First-principles data

Calculations on the reaction CH3C(O)NCH* → CH3C(O)NC* + H* on Ru(0001) with rev-vdW-DF2 (remark: this method missed its lab check) yield an activation barrier from the adsorbed reactant of 0.56 eV. Calculations on CH$_{2}$OH on Cl/Rh(111) at an Cl precoverage of 7.0 atoms/nm² (cell cross-section 1.01 nm^2) with rev-vdW-DF2 yield a net Bader charge on the adsorbate of 0.02 e, a work function change on adsorption of 0.01 eV and a highest harmonic wavenumber of the adsorbate of 3088 cm-1.